Calculated properties

- Si-doped Σ11 (332)[1-10] symmetric tilt grain boundary in fcc Cu, one solute atom per 1.20 nm²: r2SCAN (remark: not checked against measurements) E_seg^FS (substitutional site in bulk Cu → as-cleaved surface site, negative = bound) -0.46 eV
- β-ZrF4(-111), ligand transfer F* + SiBr4 → Br* + SiFBr3, which hands Br to a top Zr atom (originally bonded to 6 F), 1.80 nm² cell: HSE06-D3(BJ)//r2SCAN+rVV10 (remark: not checked against measurements) initial-state adsorption energy E_ads (negative values indicate binding) -0.65 eV, overall reaction energy, separated reactants to separated products -0.24 eV, reaction energy to the adsorbed products, referenced to the separated reactants, excluding desorption -0.90 eV, E_des of the gaseous product 0.66 eV
- gas-phase reaction In(NMe2)3 → In(NMe2)2 + NMe2: a collision-limit estimate on ωB97M(2)//PBE0-D3(BJ) (remark: not checked against measurements) upper limit of log10 k∞ (k∞ in s⁻¹) at 300 °C -1.3, upper limit of log10 k∞ (k∞ in s⁻¹) at 400 °C 1.9
- gaseous SeI, name: selenium monoiodide: G0W0@ωB97X-D3(BJ)//ωB97X-D3(BJ) (remark: not checked against measurements) IE of occupied level 1, numbered from the top with degenerate levels merged 8.7 eV, IE of occupied level 2, numbered from the top with degenerate levels merged 9.0 eV, IE of occupied level 3, numbered from the top with degenerate levels merged 9.7 eV, IE of occupied level 4, numbered from the top with degenerate levels merged 10.7 eV, IE of occupied level 5, numbered from the top with degenerate levels merged 11.3 eV, IE of occupied level 6, numbered from the top with degenerate levels merged 11.9 eV
- IGZO (P2/m, #10), vacancy–Zn defect pair (VO–ZnGa), Ga and Zn ordered in rows, charge 0, spin 1/2, on the O site with 2 Ga and 2 Zn at a mean 1.99 Å, about Cs symmetry, nucleus: In with 6 O at 2.16 to 2.21 Å, 4.86 Å from the atom with the most spin, mean of 2 alike: PBEsol on HSE06 geometries (remark: this charge is never the stable one) NQCC of ¹¹⁵In 147 MHz, Voronoi spin population of the atom 0.004 electrons
- amorphous InZnO_x (In/Zn = 1/5), Zn atom (bonded to 4 O; 3.35 Å from the defect) at interstitial H (charge -1; as H on metal; nearest metals Zn at 1.6 Å, Zn at 1.9 Å, Zn at 2.1 Å, Zn at 3.0 Å and Zn at 3.1 Å): r2SCAN (remark: such values missed their lab check; a learned potential made the glass; usually not the lowest form at this charge) ⁶⁷Zn C_Q -19.9 MHz, electric-field-gradient (EFG) asymmetry η 0.85
- the reaction RuO3(OH)* + H* → RuO3* + H2O* on Al/Ru-terminated RuAl(110): harmonic transition-state theory on r2SCAN+rVV10//rev-vdW-DF2 (remark: the same calculation in rev-vdW-DF2 missed its lab check on barriers; the saddle is only one stage's, and another may be higher; DFT didn't follow the whole path; the slab's lower magnetic state isn't used) log10 of the forward rate constant in site⁻¹ s⁻¹ at 200 °C and unit coverages -1.2, log10 of the forward rate constant in site⁻¹ s⁻¹ at 300 °C and unit coverages 1.2, log10 of the forward rate constant in site⁻¹ s⁻¹ at 400 °C and unit coverages 2.8, common logarithm of the rate constant of the back reaction in s⁻¹ per site, at 300 °C and unit coverages 8.0
- monoclinic hafnium dioxide, Sr–Al defect pair (SrHf–AlHf), charge -3, atom: Sr with 7 O at 2.29 to 2.56 Å, part of the defect: PBEsol ΔSCF on r2SCAN geometries (remark: such values missed their lab check, which had only other elements) Sr 3d core-level binding energy shift relative to substitutional Sr on the Hf site in charge state -2 0.14 eV
- dissociation of adsorbed SiH3Cl into SiH2Cl* and H* on the Ru/Si-terminated (110) surface of CsCl-type RuSi at an extra Si precoverage of 14.4 nm⁻², 0.97 nm² cell: harmonic transition-state theory on r2SCAN+rVV10//rev-vdW-DF2 (remark: the same calculation in rev-vdW-DF2 missed its lab check on clean surfaces' barriers; the surface itself rearranges) common logarithm of the rate constant of the back reaction in s⁻¹ per site, at 300 °C and unit coverages 3.5
- bixbyite indium sesquioxide (Ia-3, #206), Ir-for-In substitution (IrIn), on the In site with 6 O neighbours at a mean 2.18 Å, net spin 2 μB at charge +2 and 1 μB at charge +1: HSE06 ΔQ in the one-dimensional configuration coordinate diagram (+2/+1) 1.70 amu^½ Å, maximum atomic displacement between charge states +2 and +1 0.13 Å
- gaseous WI2, name: tungsten diiodide: G0W0@ωB97X-D3(BJ)//ωB97X-D3(BJ) (remark: not checked against measurements) IE of occupied level 1, numbered from the top with degenerate levels merged 7.7 eV, IE of occupied level 2, numbered from the top with degenerate levels merged 8.9 eV, IE of occupied level 3, numbered from the top with degenerate levels merged 9.0 eV, IE of occupied level 4, numbered from the top with degenerate levels merged 10.1 eV, IE of occupied level 5, numbered from the top with degenerate levels merged 10.2 eV, IE of occupied level 6, numbered from the top with degenerate levels merged 10.4 eV
- beta-gallia (C2/m, #12), Ga–S defect pair (Ga_i–S_O), in its lowest form at each charge: DD-r2SCAN (remark: not checked against measurements) lowest principal value of the elastic dipole tensor for q = +1, E_F = E_VBM (positive = expansive) 34.3 eV, elastic dipole P_mid (intermediate eigenvalue, positive for outward expansion of the crystal), charge +1, E_F = VBM 38.2 eV, largest principal value of the elastic dipole tensor in charge state +1 with the Fermi level at the VBM (positive for lattice expansion) 49.1 eV
- surface reaction cyclo[C(CH3)CH2CH2CHCH]* → MeCpH* + H* over the (100) facet of Rh, MeCpH: 1-methylcyclopentadiene: harmonic transition-state theory on RPBE//rev-vdW-DF2 log10 of the rate constant of the forward reaction in s⁻¹ at 200 °C 10.1, log10 of the rate constant of the forward reaction in s⁻¹ at 300 °C 10.5, log10 of the rate constant of the forward reaction in s⁻¹ at 400 °C 10.8, common logarithm of the rate constant of the back reaction in s⁻¹ per site, at 300 °C and unit coverages 6.9
- ordered Mg0.25Zn0.75Se (P-43m, #215), B-for-Se substitution (BSe), an ordered alloy: DD-RSH-CAM (remark: this charge state isn't settled) shortest B–Zn bond length, q = -2 2.04 Å, distance of the B atom from the lattice site, charge -2 0.13 Å
- bare (001) surface of the monoclinic polymorph of ZrO2, ordered monolayer of the alcohol C10H5F17O (R-OH → RO* + H*, R = 1H,1H,2H,2H-perfluorodecyl, H* on a surface anion), 2.48 molecules per nm², 2 per cell: r2SCAN+rVV10 on rev-vdW-DF2 geometries (remark: not checked against measurements; the surface may rebuild to a lower form) per-molecule reaction energy ΔE_r (from the uncoated surface and gaseous reactant, ΔE_r < 0 favorable) -3.13 eV
- exchange reaction NbH3Cl2(g) + BH3(g) → NbH4Cl(g) + BH2Cl(g): ωB97X-D3(BJ) length of the newly formed Nb–H bond in the first product 1.78 Å, Mayer bond order of the new Nb-H bond in the first product 0.96, charge on Nb in the first product from Hirshfeld population analysis 0.66 e
- HfZrO4 (Pc), Sc on Hf's site next to Ta on Hf's site, polar orthorhombic phase, Hf and Zr in alternate (001) planes, charge -1, spin 1/2, about C1 symmetry, nucleus: Zr with 7 O at 2.04 to 2.26 Å, 3.44 Å from the atom with the most spin: r2SCAN on HSE06 geometries Voronoi spin population of the atom 0.016 electrons
- amorphous GaZnO_x (Ga/Zn = 1/1), O atom (neighbours Ga at 1.83 Å (which has 5 O), Zn at 1.96 Å (4 O), Zn at 1.98 Å (4 O)), defect-free, quenched sample 3, 1 eV broadening, energy scale calibrated to ZnO's measured peak: r2SCAN with half a core hole (remark: not checked against measurements; a learned potential made the glass) σ_peak (O K-edge absorption, 1st of 2 peaks) 1.22 Mb, peak absorption cross section at the oxygen K edge (2nd peak out of 2) 1.02 Mb
- CoCl adsorbed on (110)-oriented, Al/Co-terminated CoAl after prior adsorption of 3.3 CH3CH(CH2)CH3 per nm², 0.91 nm² cell: rev-vdW-DF2 total net Bader charge summed over the adsorbate atoms -0.53 e, ΔWF on adsorption 0.71 eV, upper end of the adsorbate's harmonic vibrational spectrum 394 cm^-1
- monolayer of MoS2 to which 1.4 H per nm² have been added, recoil ejection of SH from the surface, kick along the outward normal to the group SH as a whole, which has 3 S-Mo bonds to the surface and whose S lies 1.06 Å below the highest atom, 1.40 nm² cell at 0 K: r2SCAN+rVV10 on r2SCAN geometries (remark: not checked against measurements) frozen-geometry removal energy E_rem of neutral SH 3.26 eV
- reaction Ru(CH3)Cp(CO)2* → Ru(cyclo[CCHCHCHCH])(CH3)(CO)2* + H* on Ru(0001) precovered with 10.1 O per nm², 1.59 nm² cell: RPBE//rev-vdW-DF2 (remark: it binds differently on the clean surface) transition-state energy relative to that on the clean surface, both referenced to the gas phase 1.78 eV
- α-cristobalite SiO2(101) with 4.9 single silanols per nm², band of the Hf-O stretch of OH bonded to Hf (mixed with the bend of OH bonded to Hf; one mode per cell) at the reacting site before the step O-HfCl(OH)2* + H2O → O-Hf(OH)3* + HCl (earlier: HfCl4 binds at O-H and loses Cl as HCl, then H2O replaces the grafted group's Cl with OH, releasing HCl (twice)), 1.6 nm² cell: r2SCAN+rVV10 (remark: not checked against measurements) surface-normal component of the infrared intensity per cell 3.7 km/mol
- hexagonal La2O3 (P-3m1), Fe on La's site, charge 0, spin 5/2, about C3v symmetry, nucleus: O with 5 La at 2.41 to 2.82 Å, 3.53 Å from the atom with the most spin, mean of 3 alike: PBEsol on HSE06 geometries ¹⁷O isotropic hyperfine coupling constant -0.16 MHz, axial component of the ¹⁷O hyperfine tensor, (A∥ − A_iso)/2 -0.32 MHz, ¹⁷O quadrupole coupling constant 1.32 MHz, Voronoi spin population of the atom 0.005 electrons
- amorphous In-Ga oxide (In:Ga = 1:2), O atom (bonded to 2 In and 2 Ga; 3.83 Å from the defect) at an O vacancy (charge 0; the missing O was bonded to 3 In and 1 Ga; nearest metals Ga at 1.8 Å, In at 2.0 Å, In at 2.0 Å, In at 2.8 Å and In at 3.6 Å): HSE06 on r2SCAN geometries (remark: such values missed their lab check; a learned potential made the glass) C_Q(¹⁷O) 3.84 MHz